{"formula": "Ta3TiCu3", "sg": "P-6m2", "xc": "PET-OMAD-S (machine-learned potential)", "mean atomic volume [Å³ per atom]": 14.7}
{"formula": "VPt2SSe5", "case": "point defect Vac_Se⁰ (site 5 of 5) in a sheet, 27-atom supercell, elemental reference states", "xc": "PET-OMat-S (machine-learned potential)", "energy of formation [eV]": 0.95}
{"formula": "rock-salt GaTe", "sg": "Fm-3m, cubic", "case": "point defect N_Te, 1 out of 16", "xc": "GGA-PBEsol", "electronic DOS in a window of about ±0.4 eV centered on the Fermi energy [states/eV per atom]": 0.374}
{"formula": "La2WMoC3", "sg": "Cm", "case": "(010) surface, 8.5 Å film", "xc": "GGA-PBEsol", "E_vac − EF [eV]": 2.97}
{"formula": "Ti2Ni2GeSi", "sg": "Pmc21, orthorhombic", "case": "(1 1 0) slab, d_slab = 9.7 Å", "xc": "BEEF-vdW", "remark": "doubtful: it includes the strain energy of another functional's geometry", "surface energy σ [J/m^2]": 2.51}
{"formula": "Sb2SeTe2", "sg": "C2/m", "xc": "rev-vdW-DF2", "E_f [eV per atom]": -0.17}
{"formula": "MgCdSe2", "sg": "P-4m2", "case": "Sb substituting for Se, 1 in 16", "xc": "r²SCAN", "cell length a [Å]": 4.332, "length of lattice vector c [Å]": 5.957, "average nearest-neighbor distance at the 4-coordinate dopant site [Å]": 2.785, "atomic volume change ΔΩ/Ω0 [%]": 1.536}
{"formula": "BeAg2I4", "sg": "I-42m, tetragonal", "case": "(1 0 1) slab, d_slab = 11.2 Å", "xc": "GGA-PBEsol", "E_vac − E_VBM [eV]": 5.99}
{"formula": "Hf3NbAl2", "sg": "P-3m1, trigonal", "xc": "GGA-PBEsol", "mean atomic volume [Å³ per atom]": 18.6}
{"formula": "Mn7CrCo", "sg": "Fmm2, orthorhombic", "xc": "MEAM (force field)", "mean atomic volume [Å³ per atom]": 12.2}
{"formula": "KBS2", "sg": "R-3c, rhombohedral", "case": "(11-20) slab, d_slab = 7.8 Å", "xc": "GGA-PBEsol", "computed direct gap Eg,dir [eV]": 2.675}
{"formula": "Ba2Pt8As", "sg": "Cm, monoclinic", "case": "point defect V_Ba⁰, cell size N_atoms = 33", "xc": "HSE", "electronic DOS in a window of about ±0.4 eV centered on the Fermi energy [states/eV per atom]": 0.399}
{"formula": "CoRhAs2S2", "sg": "P21, monoclinic", "xc": "DSH", "strong-absorption onset (α = 10 μm⁻¹) [eV]": 2.319, "reflectivity at 589 nm [%]": 43.65, "589 nm refractive index": 4.894, "k at 589 nm": 0.031, "193 nm refractive index": 1.828, "k at 193 nm": 2.782}
{"formula": "BaMgSi", "sg": "Pnma, orthorhombic", "case": "point defect Mg_Ba⁰, 24-atom supercell, elemental reference states", "xc": "SevenNet-l3i5 (machine-learned potential)", "energy of formation [eV]": 1.17}
{"formula": "RhCoAl2", "sg": "Fm-3m, cubic", "case": "point defect Ru_Co, 1 out of 8", "xc": "HISS", "electronic DOS in a window of about ±0.4 eV centered on the Fermi energy [states/eV per atom]": 0.153}
{"formula": "La4Y4Sc", "sg": "I4/mmm, tetragonal", "xc": "HSE", "computed Eg [eV]": 0.00}